DFT results

Compound, Symmetry, Method, Result
C11H18Cl3N3O3, #7, r2SCAN+rVV10, electron effective mass along a 5.3 m0; conduction-band effective mass along b 36 m0
CsUVO6, #14, DFT (r2SCAN), conduction-band effective mass along b 3.3 m0; effective mass of electrons along the crystallographic c axis 5.2 m0
Cs4AuI2Br, #10, r2SCAN+rVV10, electron effective mass at 3° from [101] 0.56 m0; conduction-band effective mass along b 0.58 m0; electron effective mass at 3° from [10−1] 5.2 m0
K2PdRh2O6, #12, DFT (r2SCAN), electron effective mass at 8° from the normal to the bc plane 2.9 m0; conduction-band effective mass along b 3.5 m0; electron mass 8° off the c-axis 7.5 m0
Ca3Nb4O12F2, #166, DFT (r2SCAN), me* (∥ ab) 1.0 m0; effective mass of electrons along the crystallographic c axis 0.62 m0
Cs2RuCl4F2, I4/mmm, r2SCAN+rVV10, me* (∥ ab) 37 m0; effective mass of electrons along the crystallographic c axis 18 m0
CsRbS, #129, r2SCAN+rVV10, me* (∥ ab) 0.36 m0; effective mass of electrons along the crystallographic c axis 0.38 m0
Cs3ZnMn2Cl9, R3m, r2SCAN+U+rVV10, me* (∥ ab) 0.62 m0; effective mass of electrons along the crystallographic c axis 1.9 m0
Na2Sr3PaSe6, C2/m, r2SCAN+rVV10, electron effective mass at 5° from [101] 4.0 m0; conduction-band effective mass along b 4.5 m0; electron effective mass at 5° from [10−1] 10 m0
Ag3In2(AsO4)3, #15, DFT (r2SCAN), electron effective mass along a direction 14° from the reciprocal axis c* 0.30 m0; conduction-band effective mass along b 0.32 m0; effective mass mn* for electrons 14° away from the a axis 0.33 m0
CuCoPtS4, #74, DFT (r2SCAN), conduction-band effective mass along b 0.47 m0; electron effective mass along a 0.58 m0; effective mass of electrons along the crystallographic c axis 0.79 m0
SrCuInS3, #63, DFT (r2SCAN), electron effective mass along a 0.24 m0; conduction-band effective mass along b 0.30 m0; effective mass of electrons along the crystallographic c axis 0.35 m0